r2SCAN+U+rVV10 shifted to the HSE06 gap predicts that rhombohedral Co2CeCsBr8 (space group R-3) has a refractive index perpendicular to the c axis at 589 nm of 1.78 and a n (E ∥ c, λ = 589 nm) of 1.80.
r2SCAN+U shifted to the HSE06 gap gives triclinic V2CuRa2F12 (space group P1) a refractive index n at 46° from [100] (λ = 589 nm) of 1.57, a principal refractive index at 589 nm (28° from b) of 1.60 and a refractive index n at 47° from [100] (λ = 589 nm) of 1.62.
r2SCAN+U shifted to the HSE06 gap predicts that monoclinic BaCo2(PO4)2·H2O (space group C2) has a 589 nm refractive index for polarization 44° off the c-axis of 1.69, a refractive index for 589 nm light polarised parallel to the b-axis of 1.70 and a refractive index n at 42° from [100] (λ = 589 nm) of 1.71.
r2SCAN+U+rVV10 shifted to the HSE06 gap gives rhombohedral V2TlRbCl8 (space group R-3) a refractive index perpendicular to the c axis at 589 nm of 1.82 and a n (E ∥ c, λ = 589 nm) of 1.81.
r2SCAN shifted to the HSE06 gap gives tetragonal Ga2MnSe4 (space group I-42m) a refractive index perpendicular to the c axis at 589 nm of 2.78 and a n (E ∥ c, λ = 589 nm) of 2.82.
r2SCAN+U shifted to the HSE06 gap gives orthorhombic NiLa4O8 (space group Cmmm) a RI at 589 nm (along a) of 2.45, a refractive index for 589 nm light polarised parallel to the b-axis of 2.68 and a n (E ∥ c, λ = 589 nm) of 2.42.
r2SCAN+rVV10 shifted to the HSE06 gap gives triclinic C11H12Cl2 (space group P-1) a 589 nm refractive index for polarization 40° off the c-axis of 1.63, a refractive index n at 42° from [100] (λ = 589 nm) of 1.81 and a principal refractive index at 589 nm (34° from b) of 1.85.
r2SCAN+rVV10 shifted to the HSE06 gap gives monoclinic Re2AgTlO8 (space group C2/m) a refractive index at 589 nm for light polarized nearly perpendicular to the ab plane of 2.08, a refractive index for 589 nm light polarised parallel to the b-axis of 2.12 and a refractive index n at 9° from [100] (λ = 589 nm) of 2.15.
r2SCAN+rVV10 shifted to the HSE06 gap predicts that Rb2PdSb2 (space group Cmcm) has a RI at 589 nm (along a) of 3.07, a refractive index for 589 nm light polarised parallel to the b-axis of 3.92 and a n (E ∥ c, λ = 589 nm) of 4.36.
r2SCAN shifted to the HSE06 gap gives La(HSO4)3 (space group P63) a refractive index perpendicular to the c axis at 589 nm of 1.57 and a n (E ∥ c, λ = 589 nm) of 1.58.
r2SCAN+rVV10 shifted to the HSE06 gap gives FeC6N6H4 (space group P21/c) a refractive index for 589 nm light polarised parallel to the b-axis of 1.72, a refractive index along a* (λ = 589 nm) of 1.74 and a n (E ∥ c, λ = 589 nm) of 1.77.
r2SCAN shifted to the HSE06 gap predicts that tetragonal MgCa3O4 (space group P4/mmm) has a refractive index perpendicular to the c axis at 589 nm of 1.83 and a n (E ∥ c, λ = 589 nm) of 1.82.